[r2SCAN+rVV10] bare Ru(0001), reaction Ru(tmm)(CO)3 → C7H5O3Ru* + H* (by C-H scission; Ru(tmm)(CO)3 = tricarbonyl(trimethylenemethane)ruthenium) at a full inhibitor layer of 3-hexyne (bound by hexyne → C6H9* + ½ H2; 3.2 per nm²), less one molecule per cell,, 1.57 nm² cell: partial charge of the reacting Ru atom at the transition state from Bader analysis = 0.10 e, partial charge of the reacting C atom at the transition state from Bader analysis = -0.34 e, partial charge of the reacting H atom at the transition state from Bader analysis = -0.04 e